[r²SCAN+rVV10] Bi3Te4 (R-3m): volume per atom = 34.5 A^3/atom